Calculated properties

WSnO$_4$ [Pna2$_1$] by r2SCAN meta-GGA → density 7.36 g/cm³, energy above competing phases 2 meV/atom, cohesive energy 5.79 eV/atom
orthorhombic MgSiN$_2$ [Pna2$_1$], gap: HSE06 by MPB, on r²SCAN with the gap of HSE06 → shortest wavelength at which a waveguide's dispersion is anomalous 555 nm